r2SCAN run on LiNb3O8 [Cm], 300 K finished: 50% thermal conductivity accumulation frequency = 63 cm^-1, 90% thermal conductivity accumulation frequency = 289 cm^-1